1. CH3OH adsorbed on the Co/Si termination of CoSi(100): rev-vdW-DF2 (remark: this method missed its lab check on binding energies) harmonic free energy of adsorption at 10 Pa (200 °C) 0.38 eV, harmonic free energy of adsorption at 10 Pa (300 °C) 0.61 eV, harmonic free energy of adsorption at 10 Pa (400 °C) 0.84 eV
2. cyclo-[CH2CH2CH2CHCH] on Al-terminated RuAl(100): optB88-vdW//rev-vdW-DF2 (remark: the same calculation in rev-vdW-DF2 missed its lab check on binding energies) harmonic free energy of adsorption at 10 Pa (200 °C) 0.18 eV, harmonic free energy of adsorption at 10 Pa (300 °C) 0.46 eV, harmonic free energy of adsorption at 10 Pa (400 °C) 0.74 eV
3. TiCl3 adsorbed on Si-terminated TiSi(210) (axes b < c < a): RPBE//rev-vdW-DF2 (remark: the same calculation in rev-vdW-DF2 missed its lab check on binding energies) harmonic free energy of adsorption at 10 Pa (200 °C) -0.35 eV, harmonic free energy of adsorption at 10 Pa (300 °C) -0.07 eV, harmonic free energy of adsorption at 10 Pa (400 °C) 0.21 eV
4. CH3NHCH2CH2N(CH3)CH3 on Si-terminated CoSi2(111): r2SCAN+rVV10//rev-vdW-DF2 (remark: the same calculation in rev-vdW-DF2 missed its lab check on binding energies) harmonic free energy of adsorption at 10 Pa (200 °C) -0.44 eV, harmonic free energy of adsorption at 10 Pa (300 °C) -0.13 eV, harmonic free energy of adsorption at 10 Pa (400 °C) 0.19 eV
5. MoOF4/Mo(110) adsorption system: rev-vdW-DF2 (remark: this method missed its lab check on binding energies) harmonic free energy of adsorption at 10 Pa (200 °C) -2.24 eV, harmonic free energy of adsorption at 10 Pa (300 °C) -1.96 eV, harmonic free energy of adsorption at 10 Pa (400 °C) -1.69 eV
6. O3/Ir(111) adsorption system: optB88-vdW//rev-vdW-DF2 (remark: the same calculation in rev-vdW-DF2 missed its lab check on binding energies; some starts fell apart, so it may be short-lived) harmonic free energy of adsorption at 10 Pa (200 °C) -1.51 eV, harmonic free energy of adsorption at 10 Pa (300 °C) -1.26 eV, harmonic free energy of adsorption at 10 Pa (400 °C) -1.02 eV
7. CH4 on the Si-terminated (111) surface of C54-phase TiSi2: r2SCAN+rVV10//rev-vdW-DF2 (remark: the same calculation in rev-vdW-DF2 missed its lab check on binding energies) harmonic free energy of adsorption at 10 Pa (200 °C) 0.66 eV, harmonic free energy of adsorption at 10 Pa (300 °C) 0.81 eV, harmonic free energy of adsorption at 10 Pa (400 °C) 0.96 eV
8. Al(CH3)2Cl adsorbed on Al-terminated Al3Ti(110): rev-vdW-DF2 (remark: this method missed its lab check on binding energies; an adsorbate has partly split; some starts fell apart, so it may be short-lived) harmonic free energy of adsorption at 10 Pa (200 °C) 0.25 eV, harmonic free energy of adsorption at 10 Pa (300 °C) 0.51 eV, harmonic free energy of adsorption at 10 Pa (400 °C) 0.77 eV
9. AlCp adsorbed on Al-terminated γ-TiAl(110): optB88-vdW//rev-vdW-DF2 (remark: the same calculation in rev-vdW-DF2 missed its lab check on binding energies) harmonic free energy of adsorption at 10 Pa (200 °C) -0.73 eV, harmonic free energy of adsorption at 10 Pa (300 °C) -0.49 eV, harmonic free energy of adsorption at 10 Pa (400 °C) -0.25 eV
10. SiBr3Cl(ads) on hex. MoSi2(10-11) (Si-term.): r2SCAN+rVV10//rev-vdW-DF2 (remark: the same calculation in rev-vdW-DF2 missed its lab check on binding energies) harmonic free energy of adsorption at 10 Pa (200 °C) 0.77 eV, harmonic free energy of adsorption at 10 Pa (300 °C) 1.03 eV, harmonic free energy of adsorption at 10 Pa (400 °C) 1.29 eV
11. CH3C(O)NCH2/Rh(111) adsorption system: r2SCAN+rVV10//rev-vdW-DF2 (remark: the same calculation in rev-vdW-DF2 missed its lab check on binding energies; the slab's lower magnetic state isn't used) harmonic free energy of adsorption at 10 Pa (200 °C) -1.37 eV, harmonic free energy of adsorption at 10 Pa (300 °C) -1.07 eV, harmonic free energy of adsorption at 10 Pa (400 °C) -0.77 eV
12. BHCl2/Co(0001) adsorption system: RPBE//rev-vdW-DF2 (remark: the same calculation in rev-vdW-DF2 missed its lab check on binding energies) harmonic free energy of adsorption at 10 Pa (200 °C) 0.70 eV, harmonic free energy of adsorption at 10 Pa (300 °C) 0.96 eV, harmonic free energy of adsorption at 10 Pa (400 °C) 1.21 eV